Computed values

compound & symmetry & theory & remark & energy of mixing ΔE_mix (reference states: Al₃GaN₄ and Al₃GaP₄, both in space group P63mc) [meV atom⁻¹] \\
\hline
ordered Al₁.₅Ga₀.₅PN & Cmc2₁ & r²SCAN & doubtful: it includes the strain energy of another functional's geometry & 193.9 \\